Simulation summary

DD-PBE0 run on a-In-Ga-O (In:Ga = 1:5) containing an O_i defect, at a site where it rests at charge 0 as a peroxide ion, with O bonded to Ga at 1.89 Å, In at 2.19 Å, and O bonded to Ga at 1.92 Å, Ga at 1.99 Å, Fermi level at the conduction band minimum, against ½O2 (remark: a learned potential made the glass; not checked against measurements, and a related check on crystals missed; a single hole may be bound too weakly; one site in one model; a lower form of another sort isn't counted) finished: E^f (q = -1) = -0.38 eV
r2SCAN+rVV10//rev-vdW-DF2 run on atomic O adsorbed on Ru(0001) precovered with 1.3 PhEt per nm², 1.59 nm² cell, PhEt: ethylbenzene (remark: the same calculation in rev-vdW-DF2 missed its lab check on clean surfaces) finished: E_f (vs. H2O(g), H2(g)) = -0.74 eV
DD-PBE0 run on an O vacancy holding two H in amorphous InGaZnO4, mean over sites, Fermi level at the conduction band minimum, against ½O2 and ½H2 (remark: a learned potential made the glass; not checked against measurements) finished: E^f (q = +2) = 3.49 eV
DD-PBE0 run on (O2)_i in a-InZnO (In:Zn = 1:3), site-averaged next to voids, Fermi level at Ec, reference state: gaseous O2 (remark: a learned potential made the glass; not checked against measurements, and a related check on crystals missed; without dispersion) finished: E^f (q = 0) = 1.68 eV, E^f (q = -1) = 0.57 eV, E^f (q = -2) = -0.04 eV
RPBE//rev-vdW-DF2 run on Al(CH3CH(CH3)O)I adsorbed on Al-terminated Al3Ti(110) (remark: the same calculation in rev-vdW-DF2 missed its lab check) finished: formation energy E_f with respect to solid aluminum and gaseous CH4, H2O, HI and H2 = -0.12 eV
optB88-vdW//rev-vdW-DF2 run on Ni(iPr-dad) adsorbed on Ni/Si-terminated NiSi(111), iPr-dad: 1,4-diisopropyl-1,4-diazabutadiene (remark: the same calculation in rev-vdW-DF2 missed its lab check) finished: formation energy taking Ni(s), CH4(g), NH3(g) and H2(g) as the reference states = 4.68 eV
RPBE//rev-vdW-DF2 run on CHCH2CCCHCHC adsorbed on Ir(211) (remark: the same calculation in rev-vdW-DF2 missed its lab check) finished: E_f (vs. CH4(g), H2(g)) = 8.83 eV
optB88-vdW//rev-vdW-DF2 run on CH3C(N)(O)N/Cu(111) adsorption system (remark: the same calculation in rev-vdW-DF2 missed its lab check) finished: energy of formation from CH4(g), NH3(g), H2O(g) and H2(g) = 5.87 eV